Calculated properties

At the r2SCAN+rVV10 level, ferroelectric orthorhombic (Pca2_1) Hf0.5Zr0.5O2(001) sandwiched between RuAl(110) electrodes under short-circuit conditions (8 cation planes thick, ordered alloy, CsCl-type RuAl strained to fit the film, abrupt single-domain model, polarization counted from cubic fluorite, with 1 O added for each outermost cation at its top interface) (remark: not checked against measurements; an electrode reconstructed; such voltages were far off in lab checks, mostly with the wrong sign) shows a built-in voltage (top electron barrier minus bottom, at zero displacement field) of -0.08 V.
According to r2SCAN+rVV10, monoclinic (P21/c) Hf0.5Zr0.5O2 with Al on 12.5% of the cation sites and compensating vacancies on 3.12% of the O sites (clamped to the polar phase's (001) plane at 0% biaxial strain, in its own lowest orientation, one quasi-random Hf14Zr14Al4O62 cell) (remark: not checked against measurements; a more distorted form of the stress-free polar phase is lower) has an energy relative to the polar Pca21 film of -52.2 meV per formula unit.
According to DFT (PBEsol), the band of the Hf-O stretch of O bonded to Hf and Y (one mode per cell) at the reacting site after the step Y-O-H* + HfCl4 → Y-O-HfCl3* + HCl (earlier: YCp3 binds at O-H and loses Cp as CpH, then H2O replaces the grafted group's Cp with OH, releasing CpH (twice)) on α-cristobalite SiO2(101) surface with 4.9 single silanol groups per nm² (1.6 nm² cell) (remark: not checked against measurements; another conformer than in r2SCAN+rVV10; one OH had gained or lost an atom beforehand, which the equation doesn't show; the product may have lower forms) has an infrared intensity (per cell, field normal to the surface) of 71 km/mol.
At the DFT (r2SCAN) level, Hf on Y's site next to Si on Y's site in cubic Y2O3 (Ia-3) (charge 0, C1 symmetry, local vibrational mode: the 2nd highest of 3, mainly a stretch of O-Si) (remark: its lab check passed, but had no case like this) shows an isotope shift of the harmonic wavenumber (³⁰Si in place of ²⁸Si at the defect's Si) of -8.9 cm-1 and an isotope shift of the harmonic wavenumber (¹⁸O in place of ¹⁶O at an O 1.70 Å from the defect's Si) of -21.7 cm-1.
At the optB88-vdW on rev-vdW-DF2 geometries level, an ordered monolayer of the phosphonic acid C4H11O3P (R-PO(OH)2 → RPO3H* + ½ H2, R = butyl) on bare (111)-oriented aluminum surface (3.63 molecules per nm², 1 per cell) (remark: not checked against measurements; a thicker slab binds a little more weakly) shows a reaction energy per molecule (from the uncoated surface and the gas, negative if favourable) of -3.05 eV.
According to HSE06 on r2SCAN geometries, an O atom (bonded to 2 In and 1 Ga; 3.27 Å from the defect) at an O vacancy (charge +2; the missing O was bonded to 3 In and 1 Ga; nearest metals In at 2.1 Å, Ga at 2.4 Å, In at 2.5 Å, In at 2.7 Å and Ga at 3.3 Å) in amorphous In-Ga oxide (In:Ga = 3:1) (remark: such values missed their lab check; a learned potential made the glass) has a quadrupole coupling C_Q of ¹⁷O of 3.94 MHz.
According to DFT (r2SCAN), an O atom (bonded to 2 In, 1 Ga and 1 Zn; 3.98 Å from the defect) at interstitial H (charge +1; as a hydroxyl; nearest metals Ga at 2.4 Å, In at 2.6 Å, Ga at 2.6 Å, In at 2.9 Å and In at 2.9 Å) in non-crystalline In–Ga–Zn oxide with [In]:[Ga]:[Zn] = 3:1:1 (remark: not checked against measurements; a learned potential made the glass; without the cell's charged background, about 0.2 eV higher per unit of positive charge; with the core hole its sign may differ) has an initial-state O 1s binding-energy shift (relative to its element's mean in the defect-free film) of 0.13 eV and an initial-state O 1s binding-energy shift (relative to the same atom without the defect) of 0.07 eV.
According to DFT (r2SCAN), tungsten substituting for zinc together with added hydrogen near the amorphous HfO2/amorphous InGaZn4O7 interface (0.3 Å into the amorphous HfO2 from interface 1) (remark: one site in one model; includes a wider rearrangement of the stack; the passivant doesn't stay bonded at the defect; not checked against measurements) has a passivation reaction energy (negative if exothermic) exchanging atoms with H2 molecules (Fermi level at mid-gap of amorphous InGaZn4O7) of -1.00 eV.
According to r2SCAN with a full core hole, an O atom (neighbours Ga at 1.87 Å (which has 4 O), Ga at 1.92 Å (5 O), In at 2.10 Å (6 O); 2.48 Å from the defect) at an O vacancy (charge +2; the missing O was bonded to 1 In and 2 Ga; nearest metals Ga at 2.1 Å, In at 2.2 Å, Ga at 2.6 Å, Ga at 2.8 Å and In at 3.6 Å) in amorphous In-Ga oxide (In:Ga = 2:1) (remark: such values missed their lab check; a learned potential made the glass; includes a lasting rearrangement of the glass) has a shift of the onset of the O K-edge absorption (relative to the same atom without the defect) of 0.10 eV and a shift of the centroid of the O K-edge absorption (relative to the same atom without the defect) of 0.16 eV.
At the transition-state theory with Eckart tunneling on r2SCAN-D4//ωB97X-D3(BJ) level, the gas-phase ligand-exchange reaction WBr5 + SiH(CH3)3 → WHBr4 + SiBr(CH3)3 (remark: not checked against measurements; strong spin-orbit coupling is left out) shows a log10 of the rate constant in cm³ molecule⁻¹ s⁻¹ (100 °C, high-pressure limit) of -19.6, a log10 of the rate constant in cm³ molecule⁻¹ s⁻¹ (200 °C, high-pressure limit) of -18.7, a log10 of the rate constant in cm³ molecule⁻¹ s⁻¹ (300 °C, high-pressure limit) of -18.2 and a log10 of the rate constant in cm³ molecule⁻¹ s⁻¹ (400 °C, high-pressure limit) of -17.8.
At the optB88-vdW on rev-vdW-DF2 geometries level, an ordered monolayer of the thiol C12H10S (R-SH → RS* + ½ H2, R = biphenyl-4-yl) on clean NiAl(110) surface (4.33 molecules per nm², 2 per cell) (remark: not checked against measurements; noisy by about 0.05 eV) shows a work function of the uncoated surface of 4.87 eV.
At the PBEsol on r2SCAN geometries level, Pd substituted at the Ta position in non-crystalline Ta75Si25 (mean over sites) (remark: not checked against measurements; a learned potential made the glass; sites were chosen for an easy hop of the host's atom) shows a binding energy to a neighbouring Ta vacancy (positive if they attract) of 0.14 eV, a barrier to hop into a neighbouring Ta vacancy of 0.67 eV and an activation energy of the vacancy hop relative to Ta's own (barrier difference less binding) of 0.13 eV.
According to RPBE, Cu diffusion along the coincidence interface of Rh(111) with β-Si3N4(0001) (matched at 25:3 surface cells, rotated by 30°, Si3N4 strained by 2% and 2%) (remark: the same calculation in r2SCAN missed its lab check; an idealized interface) has an activation energy including any defect formation (along [-101]) of 2.59 eV, an activation energy including any defect formation (along [1-21]) of 2.59 eV, an activation energy in the easiest direction minus the bulk's of -0.62 eV and an activation energy in the easiest direction minus the bulk's, plus the segregation energy of -1.13 eV.
According to RPBE + transition-state theory with a kT/h prefactor, O-vacancy defect near the interface of an amorphous Y2O3 film on amorphous SiO2 (1.3 Å into the amorphous Y2O3 from interface 1, total charge 0, reaction: among the atoms of the O vacancy + H2, a step that breaks Y-O, Y-H, Y-O and Y-H and forms Y-H, Y-O, Y-H and Y-H) (remark: one path at one site in one model; a more direct path may be much lower; an end point may not be fully relaxed; more than one step, with one saddle converged; not checked against measurements) has a log10 of the zero-point-corrected forward rate per second (at 125 °C) of -0.3 and a log10 of the zero-point-corrected forward rate per second (at 400 °C) of 5.3.
At the HSE06 on r2SCAN geometries level, a Ga atom (bonded to 4 O at 1.77 to 1.90 Å) in amorphous In-Ga oxide (In:Ga = 1:1) (defect-free, quenched sample 5) (remark: such values missed their lab check; a learned potential made the glass) shows a quadrupole coupling C_Q of ⁷¹Ga of 26.1 MHz.
At the rev-vdW-DF2 level, the Si3H8 adsorbate on the Si termination of NiSi2(111) with an existing CH2CHCH2 adlayer (5.2 CH2CHCH2 nm⁻²) (1.15 nm² cell) (remark: the surface itself rearranges; the layer has a lower arrangement that the search missed; the search may have missed a lower arrangement of the layer) shows a net Bader charge on the adsorbate of 0.01 e, a work function change on adsorption of 0.03 eV and a highest harmonic wavenumber of the adsorbate of 2160 cm-1.